| Crystal | Space group | Functional | Result |
|---|---|---|---|
| V6Mo5Sb | Immm | r²SCAN | Im ε<sub>inter</sub> at ħω = 0.5 eV 92; Im ε<sub>inter</sub> at ħω = 0.75 eV 76; Im ε<sub>inter</sub> at ħω = 1 eV 61; Im ε<sub>inter</sub> at ħω = 1.25 eV 49; Im ε<sub>inter</sub> at ħω = 1.5 eV 42; Im ε<sub>inter</sub> at ħω = 2 eV 30 |
| rhombohedral Y<sub>8</sub>GaAs<sub>3</sub>Se<sub>4</sub> | R-3m, rhombohedral | r²SCAN | Im ε<sub>inter</sub> at ħω = 0.5 eV 9.8; Im ε<sub>inter</sub> at ħω = 0.75 eV 9.8; Im ε<sub>inter</sub> at ħω = 1 eV 11; Im ε<sub>inter</sub> at ħω = 1.25 eV 9.6; Im ε<sub>inter</sub> at ħω = 1.5 eV 7.4; Im ε<sub>inter</sub> at ħω = 2 eV 4.6 |
| orthorhombic Fe<sub>5</sub>Al<sub>3</sub> | Cmmm, orthorhombic | r²SCAN | Im ε<sub>inter</sub> at ħω = 0.5 eV 49; Im ε<sub>inter</sub> at ħω = 0.75 eV 28; Im ε<sub>inter</sub> at ħω = 1 eV 23; Im ε<sub>inter</sub> at ħω = 1.25 eV 15; Im ε<sub>inter</sub> at ħω = 1.5 eV 13; Im ε<sub>inter</sub> at ħω = 2 eV 15 |
| tetragonal Mg<sub>3</sub>Pt<sub>12</sub>Bi | P4/mmm, tetragonal | r²SCAN | Im ε<sub>inter</sub> at ħω = 3 eV 18; Im ε<sub>inter</sub> at ħω = 5 eV 6.0 |
| YbRu2Al10 | Cmcm | r²SCAN | Im ε<sub>inter</sub> at ħω = 3 eV 20; Im ε<sub>inter</sub> at ħω = 5 eV 11 |
| Sc2CSb | R-3m | r²SCAN | Im ε<sub>inter</sub> at ħω = 0.5 eV 26; Im ε<sub>inter</sub> at ħω = 0.75 eV 27; Im ε<sub>inter</sub> at ħω = 1 eV 34; Im ε<sub>inter</sub> at ħω = 1.25 eV 23; Im ε<sub>inter</sub> at ħω = 1.5 eV 15; Im ε<sub>inter</sub> at ħω = 2 eV 12 |
| TaMo | P4/nmm | r²SCAN | Im ε<sub>inter</sub> at ħω = 3 eV 20; Im ε<sub>inter</sub> at ħω = 5 eV 19 |
| Sc4PdZn2Al | R-3m | r²SCAN | Im ε<sub>inter</sub> at ħω = 3 eV 11; Im ε<sub>inter</sub> at ħω = 5 eV 8.9 |
| A15 Fe | Pm-3n | r²SCAN | Im ε<sub>inter</sub> at ħω = 3 eV 15; Im ε<sub>inter</sub> at ħω = 5 eV 5.5 |
| tetragonal LiPdPtGa | I-4m2, tetragonal | r²SCAN | Im ε<sub>inter</sub> at ħω = 3 eV 9.5; Im ε<sub>inter</sub> at ħω = 5 eV 5.6 |
| hexagonal ZrSn<sub>2</sub> | P6<sub>2</sub>22, hexagonal | r²SCAN | Im ε<sub>inter</sub> at ħω = 0.5 eV 41; Im ε<sub>inter</sub> at ħω = 0.75 eV 27; Im ε<sub>inter</sub> at ħω = 1 eV 33; Im ε<sub>inter</sub> at ħω = 1.25 eV 27; Im ε<sub>inter</sub> at ħω = 1.5 eV 26; Im ε<sub>inter</sub> at ħω = 2 eV 23 |
| rhombohedral CaPt<sub>3</sub> | R-3m, rhombohedral | r²SCAN | Im ε<sub>inter</sub> at ħω = 0.5 eV 71; Im ε<sub>inter</sub> at ħω = 0.75 eV 59; Im ε<sub>inter</sub> at ħω = 1 eV 56; Im ε<sub>inter</sub> at ħω = 1.25 eV 43; Im ε<sub>inter</sub> at ħω = 1.5 eV 35; Im ε<sub>inter</sub> at ħω = 2 eV 22 |
| orthorhombic MoNi<sub>2</sub>Pd | Pmmm, orthorhombic | r²SCAN | Im ε<sub>inter</sub> at ħω = 0.5 eV 59; Im ε<sub>inter</sub> at ħω = 0.75 eV 49; Im ε<sub>inter</sub> at ħω = 1 eV 53; Im ε<sub>inter</sub> at ħω = 1.25 eV 51; Im ε<sub>inter</sub> at ħω = 1.5 eV 42; Im ε<sub>inter</sub> at ħω = 2 eV 37 |
| hexagonal Ni<sub>3</sub>ZnSi<sub>2</sub> | P6/mmm, hexagonal | r²SCAN | Im ε<sub>inter</sub> at ħω = 3 eV 7.6; Im ε<sub>inter</sub> at ħω = 5 eV 8.2 |
| orthorhombic Y<sub>2</sub>Cd<sub>3</sub>Pb<sub>3</sub> | Pmmm, orthorhombic | r²SCAN | Im ε<sub>inter</sub> at ħω = 3 eV 10; Im ε<sub>inter</sub> at ħω = 5 eV 6.3 |
| orthorhombic CaLa<sub>4</sub>Sb<sub>5</sub> | Immm, orthorhombic | r²SCAN+rVV10 | Im ε<sub>inter</sub> at ħω = 0.5 eV 20; Im ε<sub>inter</sub> at ħω = 0.75 eV 11; Im ε<sub>inter</sub> at ħω = 1 eV 11; Im ε<sub>inter</sub> at ħω = 1.25 eV 9.9; Im ε<sub>inter</sub> at ħω = 1.5 eV 8.7; Im ε<sub>inter</sub> at ħω = 2 eV 7.2 |
| La3Au4Zn4 | Immm | r²SCAN | Im ε<sub>inter</sub> at ħω = 3 eV 9.7; Im ε<sub>inter</sub> at ħω = 5 eV 8.2 |
| tetragonal ErMn<sub>2</sub>Si<sub>2</sub> | I4/mmm, tetragonal | r²SCAN | Im ε<sub>inter</sub> at ħω = 3 eV 13; Im ε<sub>inter</sub> at ħω = 5 eV 8.0 |
| monoclinic Rh<sub>7</sub>Pt<sub>5</sub> | C2/m, monoclinic | r²SCAN | Im ε<sub>inter</sub> at ħω = 0.5 eV 125; Im ε<sub>inter</sub> at ħω = 0.75 eV 75; Im ε<sub>inter</sub> at ħω = 1 eV 57; Im ε<sub>inter</sub> at ħω = 1.25 eV 46; Im ε<sub>inter</sub> at ħω = 1.5 eV 39; Im ε<sub>inter</sub> at ħω = 2 eV 26 |
| orthorhombic TaVCr | Imma, orthorhombic | r²SCAN | Im ε<sub>inter</sub> at ħω = 3 eV 20; Im ε<sub>inter</sub> at ħω = 5 eV 13 |
| trigonal AuInSb | P3m1, trigonal | r²SCAN+rVV10 | Im ε<sub>inter</sub> at ħω = 0.5 eV 50; Im ε<sub>inter</sub> at ħω = 0.75 eV 43; Im ε<sub>inter</sub> at ħω = 1 eV 38; Im ε<sub>inter</sub> at ħω = 1.25 eV 39; Im ε<sub>inter</sub> at ħω = 1.5 eV 37; Im ε<sub>inter</sub> at ħω = 2 eV 24 |
| monoclinic CaLa<sub>2</sub>RuC<sub>4</sub> | C2/m, monoclinic | r²SCAN | Im ε<sub>inter</sub> at ħω = 3 eV 7.6; Im ε<sub>inter</sub> at ħω = 5 eV 5.5 |
| MnNi2CuN | P4/mmm | r²SCAN | Im ε<sub>inter</sub> at ħω = 3 eV 12; Im ε<sub>inter</sub> at ħω = 5 eV 9.4 |
| monoclinic Cu<sub>3</sub>Ag<sub>2</sub>Al<sub>2</sub> | C2/m, monoclinic | r²SCAN | Im ε<sub>inter</sub> at ħω = 0.5 eV 71; Im ε<sub>inter</sub> at ħω = 0.75 eV 28; Im ε<sub>inter</sub> at ħω = 1 eV 21; Im ε<sub>inter</sub> at ħω = 1.25 eV 10; Im ε<sub>inter</sub> at ħω = 1.5 eV 11; Im ε<sub>inter</sub> at ħω = 2 eV 11 |